First-principles data

We ran PET-OMAD-S (machine-learned potential) on IrCu5Al in R3m and found that its lowest optical phonon frequency at Γ (imaginary shown as negative) is 46.00 cm^-1.